Simulation summary

monoclinic SSe$_3$Sn$_6$Te$_2$ (Pm) | PBEsol | average of the 6 shortest interatomic distances from the Sn site 3.017 Å
monoclinic Cl$_8$HfSn (P2) | PBE+D3(BJ) | average of the 6 shortest interatomic distances from the Sn site 2.496 Å
monoclinic ordered Sn$_{0.75}$Si$_{0.25}$O$_2$ (C2/m) | r2SCAN | average of the 6 shortest interatomic distances from the Sn site 2.058 Å
monoclinic HfSe$_4$Sn (P2/m) | PBE+D3(BJ) | average of the 6 shortest interatomic distances from the Sn site 2.735 Å
trigonal ordered SnS$_{1.5}$Se$_{0.5}$ (P3m1), keeping the W$_2$S$_3$Se lattice | PBE+D3(BJ) (remark: doubtful) | average of the 6 shortest interatomic distances from the Sn site 2.655 Å
SnPtSe4 (P2/m) | PBE+D3(BJ) | average of the 6 shortest interatomic distances from the Sn site 2.719 Å
monoclinic MoS$_3$SeSn (Pm) | r2SCAN+rVV10 | average of the 6 shortest interatomic distances from the Sn site 2.708 Å
monoclinic MoSe$_6$Sn$_3$Te$_2$ (Pm) | rev-vdW-DF2 | average of the 6 shortest interatomic distances from the Sn site 2.851 Å
monoclinic SSe$_4$Sn$_3$Te (Cm) | PBEsol | average of the 6 shortest interatomic distances from the Sn site 2.731 Å
monoclinic ordered HfSn$_{0.5}$Ge$_{0.5}$O$_4$ (P2) | r2SCAN | average of the 6 shortest interatomic distances from the Sn site 2.065 Å
monoclinic SSe$_5$Sn$_6$ (C2/m) | PBE | average of the 6 shortest interatomic distances from the Sn site 3.012 Å
monoclinic As$_6$SbSn$_5$ (Cm) | PBE | average of the 6 shortest interatomic distances from the Sn site 3.080 Å
monoclinic ReSnSe₂Te₂ (Pm) | r2SCAN+rVV10 | average of the 6 shortest interatomic distances from the Sn site 2.890 Å
monoclinic MoSe$_4$Sn (P2/m) | r2SCAN+rVV10 | average of the 6 shortest interatomic distances from the Sn site 2.744 Å
Sn4STe7 (Pm) | rev-vdW-DF2 | average of the 6 shortest interatomic distances from the Sn site 3.115 Å
SnPtS4 (P2/m) | PBE+D3(BJ) | average of the 6 shortest interatomic distances from the Sn site 2.570 Å